Calculated properties

formula & symmetry & system & functional & remark & result \\
\hline
SnGe2 & Imma & (110) surface, 4.0 Å film, hydrogen-capped & r²SCAN+rVV10 & doubtful: it includes the strain energy of another functional's geometry & surface energy γ relative to the bulk crystal and gas-phase H2 0.471 J/m2 \\
orthorhombic CoNiGe4 & Fmmm & Si substitutional on Ge, substituted fraction x = 1/16 & PET-OMAD-S (machine-learned potential) & - & substitutional energy -0.27 eV \\
Ba2PI & R-3m & neutral P-on-I antisite, 28-atom cell & DFT-r2SCAN & - & theoretical largest Eg near the Fermi energy 1.391 eV; theoretical E_LUMO − E_HOMO 0.062 eV \\
orthorhombic AgMnTiS4 & Imma & Cu substitutional on Ag, substituted fraction x = 1/4 & DFT (LDA) & doubtful: it includes the strain energy of another functional's geometry & substitutional energy -0.59 eV \\
orthorhombic La2Ir3CuP4 & C222 & - & DFT-HSE06 & - & DOS within ~0.4 eV of EF 0.338 states/eV per atom \\
trigonal BaMgO2 & P3121 & - & rigid-ion Morse (force field) & - & bulk modulus B 69 GPa \\
rhombohedral SrNi2V2O8 & R-3 & S substitutional on O (4-fold site), substituted fraction x = 1/32 & PBEsol+DMFT & - & largest paramagnetic-state d-shell local moment at long times 1.827 Bohr magnetons; largest instantaneous d-electron local moment 1.879 Bohr magnetons \\
hexagonal TiNbGaC & P-6m2 & - & DFT (LDA) & - & DOS within ~0.4 eV of EF 0.318 states/eV per atom \\
orthorhombic Y2Pt4NiGa3 & C222 & Si substitutional on Ga (8-fold site), substituted fraction x = 1/9 & DFT-r2SCAN & - & a-axis lattice constant 5.728 Å; b 5.741 Å; lattice constant c 10.78 Å; mean dopant-site bond length (CN = 8) 2.671 Å; atomic volume change ΔΩ/Ω0 -0.417 % \\
Ag3Cu2Al3 & P3m1 & neutral Cu vacancy (next to 3 Al and 9 Cu), 32-atom cell & DFT-r2SCAN & - & DOS within ~0.4 eV of EF 0.284 states/eV per atom \\
Ca2AgGaSe4 & I-42m & - & DFT-PBEsol & - & conduction-band effective mass 0.20 m0 \\
cubic HfFe4Pd & F-43m & neutral vacancy on the Fe sublattice, supercell size: 24 atoms & DFT-PBEsol & - & DOS within ~0.4 eV of EF 1.057 states/eV per atom; spin polarization near the Fermi level -19.95 %; total spin magnetic moment of the cell 28.97 Bohr magnetons; largest single-site spin moment (m_max) 2.158 Bohr magnetons \\
monoclinic AgBrCl & Cm & 2D sheet, 1 ML & HSE06+D3(BJ) & doubtful & workfunction 6.63 eV \\
triclinic Ta2Mo2C3 & P-1 & - & DFT-r2SCAN & - & DOS within ~0.4 eV of EF 0.387 states/eV per atom \\
monoclinic Ca2AlGeP & P21/m & - & PET-OMat-S+D3(BJ) (machine-learned potential) & - & ΔEf -0.79 eV atom⁻¹ \\
orthorhombic BaIrAs2 & Cmcm & - & r²SCAN+D3(BJ)-ATM+SOC & - & DOS within ~0.2 eV of EF 0.378 states/eV per atom \\
CuIn2Se3Cl & Cm & (010) surface, 10.2 Å film & DFT-HSE06 & - & theoretical band gap Eg 1.86 eV \\
LaPdAuSn2 & P4/nmm & neutral Au vacancy, 30-atom cell & r²SCAN+SOC & - & DOS within ~0.4 eV of EF 0.437 states/eV per atom \\
tetragonal Hf3TaRu4 & P4/mmm & - & DFT-PBEsol & - & DOS within ~0.4 eV of EF 0.603 states/eV per atom \\
tetragonal HfRuPdGa (100) surface & I-4m2 & thickness t = 6.3 Å & DFT-r2SCAN & - & surface formation energy 2.08 J/m2 \\
2H-SnS2 & P-3m1 & Br substituting for S, 1 in 18 & r²SCAN+D3(BJ) & - & substitutional energy 0.22 eV \\
tetragonal V4W3Mn & P4/mmm & - & DFT (LDA) & - & DOS within ~0.4 eV of EF 0.694 states/eV per atom \\
rhombohedral Sc4RhPd2Au (10-10) surface & R-3m & thickness t = 5.3 Å & DFT-HSE06 & - & DOS within ~0.2 eV of EF 0.542 states/eV per atom \\
tetragonal indium bismuthide (InBi) & P4/nmm & - & DFT-r2SCAN & doubtful: it relaxed to a cell whose proportions differ from the given one's by over 8% & DOS within ~0.4 eV of EF 0.295 states/eV per atom \\